We ran WC on LiF3 (R-3m) (remark: doubtful: it relaxed to a cell whose proportions differ from the given one's by over 8%) and found that its theoretical band gap Eg is 1.91 eV.
We ran HISS+SOC on Pt6InSi (P4/mmm) and found that its theoretical band gap Eg is 0.00 eV.
When rhombohedral Zn4CdSe4Te (R3m, No. 160) ((11-20) biaxial strain, ε = +0.8%) is calculated with SOGGA, the theoretical band gap Eg is 0.00 eV.
When monoclinic CuCdSr4P2As2 (Pm, No. 6) is calculated with TASK, the theoretical band gap Eg is 0.00 eV.
When monoclinic Pb2K4S2TeSe (Pm, No. 6) is calculated with r2SCANh+SOC, the theoretical band gap Eg is 1.62 eV.
We ran HSE06 on HP3-silicon disulfide and found that its theoretical band gap Eg is 4.22 eV.
We ran PBEsol on rhombohedral Hg2Cd3STe4 (R3m, No. 160) and found that its theoretical band gap Eg is 0.00 eV.
When cubic intermetallic RuZn6 (Fm-3m, No. 225) is calculated with HISS, the theoretical band gap Eg is 0.00 eV.
When rhombohedral rubidium indium bismuth iodide Rb2InBiI6 (R-3, No. 148) ((11-20) biaxial strain, ε = -1.2%) is calculated with PBEsol, the theoretical band gap Eg is 0.68 eV.
We ran r2SCAN+SOC on D03 Fe3Ge ((110) biaxial strain, ε = +3%) and found that its theoretical band gap Eg is 0.00 eV.
When MgP2O6 (P-31m) is calculated with PBEsol, the theoretical band gap Eg is 6.04 eV.
We ran LDA on TiS3 (Cmcm) (+1.5% biaxial strain in the (010) plane, other dimensions held) (remark: doubtful: the gap is so narrow that the bands may be crossed or inverted) and found that its theoretical band gap Eg is 0.10 eV. When unstrained TiS3 (P21/m) is measured, the band gap is 1.3 eV.